Within DD-r²SCAN, a substitutional Tc impurity at the Zn site in O1 Zn1 (spin state with total moment 2 μB for defect charge +3 and 1 μB for defect charge +2) (remark: the spin is unsure; such barriers missed their lab check, and real ones can be far lower) is found to have a ΔE_b for e⁻ capture (Marcus), initial charge state +3 of 0.14 eV, a classical hole trapping barrier from configuration-coordinate potential energy curves, defect charge +2 before capture of 0.25 eV and a Marcus hole-capture barrier, q = +2 of 0.20 eV.